Computed values

substitutional N on one Sc site 2.6 Å below the Sc-terminated ScSi(010) surface, axes labelled so that c < a < b, relaxed N sits off its lattice site by rev-vdW-DF2 (remark: this method missed its lab check on pure metals; reference state: run without spin, though it may be magnetic; reference state: metastable, as the impurity lies lower away from the site) → segregation energy E_seg with respect to the same type of site at a depth of 4.8 Å (negative if this site is favoured) -0.29 eV